Simulation summary

r2SCAN+rVV10 predicts that Fddd TiGe2(111) on Cmmm BiTi8O7(010) has an ideal work of separation (W_sep) of 1.52 J m-2, a shortest nearest-neighbour distance across the interface of 2.53 Å and a work function of TiGe2 minus that of BiTi8O7 of 1.24 eV.
r2SCAN+rVV10 gives P213 RhSi(100) on P6/mmm ZrB2(10-11) an ideal work of separation (W_sep) of 3.16 J m-2, a shortest nearest-neighbour distance across the interface of 2.15 Å and a work function of RhSi minus that of ZrB2 of 0.50 eV.
r2SCAN+rVV10 predicts that P-6m2 WN(10-10) on Fm-3m Co2FeAl(100) has an ideal work of separation (W_sep) of 3.10 J m-2, a shortest nearest-neighbour distance across the interface of 1.84 Å and a work function of WN minus that of Co2FeAl of 0.82 eV.
r2SCAN+rVV10 gives Ta(110) on MgTiO3(0001) (ilmenite structure) (remark: this method failed a lab check: a work of adhesion's change between two substrates) a separation work of 1.93 J m-2, an effective work of adhesion min(W_sep, 2γ_metal) of 1.93 J m-2 and a wetting angle of 109 degrees.
r2SCAN+rVV10 predicts that Pnma CaSc2O4(001) on P42/mnm SnO2(100) has an ideal work of separation (W_sep) of 1.72 J m-2, a shortest nearest-neighbour distance across the interface of 2.03 Å and an interface dipole potential of -1.25 eV.
r2SCAN+rVV10 predicts that Fm-3m YB12(110) on Cmc21 Si2N2O(110) (remark: this method failed a lab check: work of separation) has an ideal work of separation (W_sep) of 2.82 J m-2.
r2SCAN+rVV10 predicts that P63/mmc Mg(0001) on P-3m1 ZrS2(0001) (remark: this method failed a lab check: work of separation) has an ideal work of separation (W_sep) of 0.82 J m-2.
r2SCAN+rVV10 gives I4/mmm SnF4(001) on Pa-3 RuS2(100) an ideal work of separation (W_sep) of 0.78 J m-2, a shortest nearest-neighbour distance across the interface of 2.23 Å and an interface dipole potential of 1.68 eV.
r2SCAN+rVV10 gives Fm-3m Ni(111) on Fm-3m YH2(111) an ideal work of separation (W_sep) of 2.70 J m-2, a shortest nearest-neighbour distance across the interface of 1.61 Å and a work function of Ni minus that of YH2 of 2.08 eV.
r2SCAN+rVV10 gives P4/mbm YB4(110) on I4/m Zr5Te4(110) an ideal work of separation (W_sep) of 1.68 J m-2, a shortest nearest-neighbour distance across the interface of 2.31 Å and a work function of YB4 minus that of Zr5Te4 of 0.84 eV.
r2SCAN+rVV10 gives Pnma NdScO3(001) on Pnma SrHfO3(001) an ideal work of separation (W_sep) of 3.29 J m-2, a shortest nearest-neighbour distance across the interface of 2.08 Å and an interface dipole potential of -0.19 eV.
r2SCAN+rVV10 predicts that a film of Cu(001) on Mn5Si3-structured Ti5Si3(10−10) has a separation work of 3.84 J m-2, an effective work of adhesion min(W_sep, 2γ_metal) of 3.84 J m-2, a wetting angle of 25 degrees and an interface spacing of 1.66 Å.